Computed values

crystal  case  functional  remark  switching barrier [meV per formula unit]
GaN (wurtzite), Zn content 16.7% and Zr content 16.7% of cation sites  biaxially strained (+2%) (0001) film, single Ga32Zn8Zr8N48 SQS, coherent polarization reversal through the layered hexagonal phase  HSE06 on r2SCAN+rVV10 geometries  not checked against measurements  285.4